Computed values

Within a mean-field microkinetic model on RPBE//rev-vdW-DF2 (worse than guessing on published processes), ruthenium thermal ALD on the Ru(10$\bar{1}$5) surface by alternating Ru(Me-amd)2(CO)$_2$ and O$_2$ pulses (doses: 10 Pa for 2 s then 100 Pa for 10 s, with 5 s purges, Me-amd: N,N'-dimethylacetamidinate) (remark: this model missed its lab check; every site acts as a step edge in the model; the precursor already loosens a ligand as it lands; the model has no sink for the precursor's carbon, so any that stays limits growth; saturation is unsure, as dense layers rebuild the surface; self-limited growth; not yet steady) is found to have a net growth per cycle (GPC) of Ru at 200 °C of 9.9 atoms/nm².